{"formula": "TiVMoIr", "sg": "F-43m", "xc": "LDA", "density of states within about 0.2 eV of the Fermi energy [states/eV per atom]": 0.431, "Fermi-surface average of v_F [10⁵ m/s]": 3.011}
{"formula": "Cs2Na2OIBr", "sg": "I4mm", "xc": "MACE-MPA-0 (machine-learned potential)", "volume per atom [Å³ per atom]": 34}
{"formula": "ScHf3Zr", "sg": "Cm", "xc": "r2SCAN", "mean interatomic distance between zirconium and its 12 nearest neighbouring atoms [Å]": 3.190, "mean interatomic distance between hafnium and its 12 nearest neighbouring atoms [Å]": 3.182}
{"formula": "AlZn", "sg": "I41/amd", "xc": "SCAN", "density of states within about 0.2 eV of the Fermi energy [states/eV per atom]": 0.303, "Fermi-surface average of v_F [10⁵ m/s]": 15.53}
{"formula": "KNa2PO4", "sg": "I-42m", "xc": "HSE06", "electron effective mass m* [m₀]": 0.50}
{"formula": "BaRh2Sb2", "sg": "I4/mmm", "xc": "HISS", "calculated band gap [eV]": 0.0}
{"formula": "MoCuNi2", "sg": "I-4m2", "xc": "r2SCAN", "density [g/cm3]": 9.652, "average nearest-neighbor distance ⟨d_NN⟩ [Å]": 2.530, "lattice parameter a [Å]": 3.578, "c-axis lattice parameter [Å]": 7.441, "average of the 12 shortest interatomic distances from the Cu site [Å]": 2.564}
{"formula": "Mg2Cd4SeSTe4", "sg": "Cm", "xc": "PBEsol", "polycrystalline longitudinal sound velocity [km s⁻¹]": 3.501, "v_t (polycrystal) [km s⁻¹]": 1.689, "Debye temperature Θ_D from the average sound velocity [K]": 180.2}
{"formula": "MgGeF4", "sg": "Amm2", "xc": "PBEsol", "ΔE_f [eV/atom]": -2.6}
{"formula": "K3Ag3P2", "sg": "R-3m", "xc": "DD-r2SCANH+SOC", "calculated band gap [eV]": 2.1}
{"formula": "MgHg2Be3S6", "sg": "Cm", "xc": "PBEsol", "electron effective mass m* [m₀]": 0.28}
{"formula": "Ta3Te", "sg": "Pm-3n", "xc": "r2SCAN", "density [g/cm3]": 15.14, "average nearest-neighbor distance ⟨d_NN⟩ [Å]": 2.717, "lattice parameter a [Å]": 5.278, "average of the 14 shortest interatomic distances from the Ta site [Å]": 3.067}
{"formula": "Ga3Al5P8", "sg": "R3m", "xc": "r2SCAN", "ΔE_f [eV/atom]": -0.7}
{"formula": "Ti2NbAlC2", "sg": "P63mc", "xc": "PBEsol", "bulk modulus B [GPa]": 181}
{"formula": "Be4CdZn3Te8", "sg": "P3m1", "xc": "rSCAN", "remark": "doubtful: it includes the strain energy of another functional's geometry", "ΔE_f [eV/atom]": -0.5}
{"formula": "LaNiSi2", "sg": "R-3m", "xc": "r2SCAN+rVV10", "ΔE_f [eV/atom]": -0.8}
{"formula": "ScBi2SbSe2Te4", "sg": "Pm", "xc": "HSE06+D3(BJ)", "ΔE_f [eV/atom]": -0.6}
{"formula": "MoSi2-type Au2Al", "sg": "I4/mmm", "case": "-0.8% uniaxial deformation along [110]", "xc": "EAM (force field)", "lowest zone-center optical phonon frequency (negative if imaginary) [cm-1]": 94.61}
{"formula": "La2Cr2O3Se2", "sg": "I4/mmm", "xc": "PBEsol", "remark": "not the ground state", "volume per atom [Å³ per atom]": 16}
{"formula": "Sc3Au2Rh", "sg": "P4/mmm", "xc": "PBEsol", "density of states within about 0.2 eV of the Fermi energy [states/eV per atom]": 0.769, "shear modulus (VRH average) [GPa]": 36.47, "VRH Young's modulus [GPa]": 99.88, "second-order elastic constant C11 [GPa]": 151.7, "second-order elastic constant C12 [GPa]": 119.1, "second-order elastic constant C13 [GPa]": 106.9}
{"formula": "CuAg2Al3S6", "sg": "C2", "xc": "LDA", "remark": "doubtful: it includes the strain energy of another functional's geometry", "ΔE_f [eV/atom]": -0.8}
{"formula": "WMoO6", "sg": "R3m", "case": "+2% uniaxial deformation along [0001]", "xc": "AM05", "strain energy [meV atom⁻¹]": 2.249, "σ_uniaxial (tensile > 0) [GPa]": 2.869}
{"formula": "Al4PAs2Sb", "sg": "P-42m", "case": "+1.2% uniaxial strain along [110]", "xc": "PBEsol", "strain energy [meV atom⁻¹]": 1.012, "σ_uniaxial (tensile > 0) [GPa]": 1.159}
{"formula": "K3Na6As2P", "sg": "Immm", "case": "(010) biaxial strain, ε_∥ = +3%, ε_⊥ = 0", "xc": "PBEsol+D3", "calculated band gap [eV]": 0.4}
{"formula": "Sc2HfCu", "sg": "P4/mmm", "case": "-1% uniaxial strain along [001]", "xc": "LDA", "calculated band gap [eV]": 0.0}
{"formula": "Ba2LaRuO6", "sg": "P-1", "case": "(100) biaxial strain, ε_∥ = +1%, ε_⊥ = 0", "xc": "HSE06", "remark": "not the ground state", "calculated band gap [eV]": 2.2}
{"formula": "GeSi5", "sg": "P3m1", "case": "(0001) in-plane biaxial strain of -2.25%", "xc": "SCAN+rVV10", "volume per atom [Å³ per atom]": 20}
{"formula": "Sc8Se7S5", "sg": "C2", "xc": "r2SCAN", "polycrystalline longitudinal sound velocity [km s⁻¹]": 5.228, "v_t (polycrystal) [km s⁻¹]": 3.123, "Debye temperature Θ_D from the average sound velocity [K]": 361.9}
{"formula": "InGaSe3", "sg": "P63/mmc", "xc": "vdW-DF3-opt2", "remark": "without LO-TO splitting", "highest-frequency Γ mode without LO–TO splitting [cm-1]": 255}
{"formula": "AgInAt4", "sg": "I-4", "case": "(001) in-plane biaxial strain of +1.6%", "xc": "r2SCAN+D4", "mean clamped-ion dielectric constant": 4.873, "zero-frequency electronic refractive index (directional average)": 2.207}
{"formula": "Ag4Se3", "sg": "I41/amd", "xc": "N12", "volume per atom [Å³ per atom]": 28}
{"formula": "BSe", "sg": "R-3m", "case": "(0001) in-plane biaxial strain of -0.8%", "xc": "r2SCAN+D3(BJ)", "remark": "doubtful: the cell may not be fully relaxed", "calculated band gap [eV]": 2.1}